First-principles data

1. In2Ga2STe3 in R3m, neutral Ga-on-Te antisite (next to 6 Ga), 32-atom cell: HSE06 average DOS within approximately ±0.4 eV of the Fermi level 0.306 states/eV per atom
2. ZrIr3B4 in No. 176: rMS-RPBEl average DOS within approximately ±0.4 eV of the Fermi level 0.258 states/eV per atom
3. Ti2InN in No. 166, (11-20) slab, 7.7 Å thick film: PBEsol work function 3.70 eV
4. SrLa4 in No. 139, (110) slab, 7.8 Å thick film: r²SCAN surface formation energy 0.61 J/m²
5. stannite Cu2HgSiTe4 in I-42m, Ag substituting for Hg, 1 in 5: r²SCAN cell parameter a 6.137 Å, length of lattice vector c 11.81 Å, ⟨dNN⟩ (dopant site, 4-fold coordination) 2.777 Å, relative change in volume per atom -0.686 %
6. InCdBr3 in No. 62, (001) slab, 15.1 Å thick film: PBEsol surface formation energy 0.08 J/m²
7. Co2RuPdCu3 in No. 42: r²SCAN average DOS within approximately ±0.4 eV of the Fermi level 0.785 states/eV per atom, spin polarization near EF -20.95 %, largest atomic spin magnetic moment 2.063 μ_B
8. CaPd2NiGa4 in No. 166, (10-10) slab, 4.8 Å thick film: PET-OMat-S (machine-learned potential) surface formation energy 0.89 J/m²
9. L12 Pd3Sn in No. 221, (311) slab, 7.2 Å thick film: rev-vdW-DF2 work function 4.82 eV
10. SrCuCrAs2 in I-4m2, (100) surface, 4.0 Å film: PBEsol average DOS within approximately ±0.2 eV of the Fermi level 0.300 states/eV per atom, spin polarization near EF 100 %, largest atomic spin magnetic moment 2.936 μ_B
11. HfZrTi2Se8, S atom occupying a Se lattice site (next to 2 Ti and 1 Zr) in a sheet, 1 of 32 replaced: HSE06 (remark: doubtful: it includes the strain energy of another functional's geometry) substitution energy E_sub -0.26 eV
12. Co2ZrSi2 in No. 139, Zn atom occupying a Co lattice site, 1 of 10 replaced: r²SCAN substitution energy E_sub 1.46 eV
13. YIrSi in No. 62, Hf atom occupying an Y lattice site, 25% Hf substitution: HISS average DOS within approximately ±0.4 eV of the Fermi level 0.248 states/eV per atom
14. CsTlCu2Cl4 in I222: r²SCAN (remark: doubtful) electron band mass 1.13 mₑ
15. In2S3 in No. 70, (010) slab, 10.7 Å thick film: r2SCAN+D3(BJ)-ATM surface formation energy 0.45 J/m²
16. MgHgSi2P4 in I-4, Ag substituting for Hg, 1 in 5: PBEsol substitution energy E_sub 0.64 eV
17. BaSn2Ge in No. 121: PBEsol vL (polycrystal) 3.357 km/s, shear sound speed (polycrystalline) 1.904 km/s, Debye characteristic temperature from elastic data 207.3 K
18. BaHBr2 in No. 10, neutral Ba vacancy defect (16-fold site), 32 atoms/cell: PBEsol (remark: doubtful: the moment doesn't fit the electron count, so bands are partly filled on this k-mesh) M_tot per cell 0.876 μ_B, largest atomic spin magnetic moment 0.089 μ_B
19. InAl5 in No. 123: PBEsol lowest Γ-point phonon frequency excluding acoustic modes (imaginary reported as negative) 35.42 cm^-1
20. Ir7Rh3 in No. 2: PBEsol average DOS within approximately ±0.4 eV of the Fermi level 1.059 states/eV per atom
21. Li8O2BrCl3 in Amm2: CAM-B3LYP theoretical Eg 9.71 eV
22. La2AgCu in No. 31, Pt atom occupying an Ag lattice site, 1 of 8 replaced: HSE06 substitution energy E_sub -2.26 eV
23. BaMgAsH in No. 129, (101) slab, 11.9 Å thick film: HSE06 theoretical Eg 2.10 eV
24. NbMoAs2 in Pc: HISS cell volume per atom 16.3 A^3/atom